First-principles data

| Crystal | Symmetry | Theory | Result | measured |
|---|---|---|---|---|
| Cu2Li5Nd | No. 65 | r2SCAN | density ρ 3.26 g/cm³; energy relative to competing phases 31 meV per atom; D(E$_{F}$) 0.41 per eV per atom | - |
| Sc$_{2}$As | I4/mmm, tetragonal | PBE | density ρ 4.56 g/cm³; energy relative to competing phases 43 meV per atom; cohesive energy of the solid 4.69 eV/atom; D(E$_{F}$) 1.30 per eV per atom | - |
| PbTiB$_{2}$O$_{6}$ | Pmn2$_{1}$, orthorhombic | PBE | density ρ 4.82 g/cm³; energy relative to competing phases 54 meV per atom; cohesive energy of the solid 6.27 eV/atom | - |
| AuCd | P$\bar{3}$1m, trigonal | r2SCAN | density ρ 12.94 g/cm³; energy relative to competing phases 38 meV per atom; cohesive energy of the solid 2.42 eV/atom; D(E$_{F}$) 0.34 per eV per atom | AuCd (trigonal, P31m): density = 14.02 g/cm³ (298 K, X-ray density, X-ray diffraction) |
| MnNiSb | P6$_{3}$mc, hexagonal | r2SCAN | density ρ 7.69 g/cm³; cohesive energy of the solid 3.70 eV/atom; D(E$_{F}$) 0.357 per eV per atom | MnNiSb (C1_b half-Heusler, F-43m): density = 7530 kg/m³, or 7.53 g/cm³ |
| CaSi$_{3}$ | I4/mmm, tetragonal | r2SCAN | density ρ 2.79 g/cm³; energy relative to competing phases 167 meV per atom; D(E$_{F}$) 0.27 per eV per atom | - |
| Rb$_{2}$SmScTe$_{4}$ | R$\bar{3}$m, rhombohedral | PBEsol | density ρ 5.20 g/cm³ | - |
| LuMnFeO$_{4}$ | P2$_{1}$/m, monoclinic | r2SCAN | density ρ 6.71 g/cm³; energy relative to competing phases 31 meV per atom; cohesive energy of the solid 5.91 eV/atom | - |